When a sheet of Si2Te2I (P-1) (1 layer) is calculated with r2SCAN+D3(BJ), the CBM depth below vacuum is 3.40 eV.
When the (001) face of AlP (aluminum phosphide) (P42/mnm) (thickness t = 15.6 Å) is calculated with rSCAN, the CBM depth below vacuum is 3.77 eV.
When the (110) surface of fergusonite LuNbO4 (C2/c) (14.0 Å film) is calculated with HSE06 hybrid DFT, the CBM depth below vacuum is 1.33 eV.
When the (110) face of Sr2GeO4 (strontium orthogermanate) (P21/m) (thickness t = 7.9 Å) is calculated with r2SCAN meta-GGA, the CBM depth below vacuum is 1.03 eV.